At the r2SCAN level, an O vacancy with 2 N in place of 2 O beside it near the interface of Al2SiO5 on GaN(0001) (0.8 Å into the amorphous Al2SiO5 from interface 1, the Ga face, (0001), of GaN against Al2SiO5) (remark: one site in one model; involves a charge at which two N have bonded as N2 or its anion; the defect moves or rebonds away from this site; includes a wider rearrangement of the stack; an unsure charge correction; its depth differs with its charge; the same calculation in HSE06 missed its lab check) shows a +3/0 trap level above the GaN valence band edge of 1.18 eV.

At the HISS level, C on N's site with added H near the interface of Al2O3 on GaN(0001) (1.5 Å into the GaN from interface 1, the Ga face, (0001), of GaN against Al2O3) (remark: one site in one model; a metastable level in HSE06; includes a wider rearrangement of the stack; its depth differs with its charge; the same calculation in HSE06 missed its lab check) shows a +4/+3 trap level above the GaN valence band edge of 1.02 eV, a +3/+2 trap level above the GaN valence band edge of 1.40 eV and a +2/+1 trap level above the GaN valence band edge of 0.53 eV.

According to TASK, the nitrogen vacancy with an added sulfur atom near the interface of SiO₂ deposited on the polar faces of GaN (1.3 Å into the GaN from interface 1, the Ga face, (0001), of GaN against SiO2) (remark: one site in one model; the defect moves or rebonds away from this site; the same calculation in HSE06 missed its lab check) has a +1/0 trap level above the GaN valence band edge of 2.68 eV.

At the r2SCAN level, an N vacancy near the interface of Si₃N₄ on polar GaN surfaces (6.0 Å into the GaN from interface 2, the N face, (000-1), of GaN against Si3N4, at a site bonded to 4 Ga) (remark: one site in one model; the same calculation in HSE06 missed its lab check) shows a +1/0 trap level above the GaN valence band edge of 2.30 eV.

According to TASK, an H interstitial near where pseudomorphic Al₀.₅Ga₀.₅N meets the (0001) face of GaN (2.4 Å into the Al0.5Ga0.5N from interface 1, the Ga face, (0001), of GaN against Al0.5Ga0.5N, bonded to 1 N at charge +1, bonded to 1 Al + 2 Ga at charge -1) (remark: one site in one model; a metastable level in HSE06; the same calculation in HSE06 missed its lab check) has a 0/-1 trap level above the GaN valence band edge of 1.34 eV.

At the r2SCAN level, O on N's site with added H near the interface of pseudomorphic Al0.25Ga0.75N on GaN(0001) (4.2 Å into the GaN from interface 1, the Ga face, (0001), of GaN against Al0.25Ga0.75N) (remark: one site in one model; a metastable level in HSE06; the passivant doesn't stay bonded at the defect; the same calculation in HSE06 missed its lab check) shows a +1/0 trap level above the GaN valence band edge of 0.84 eV.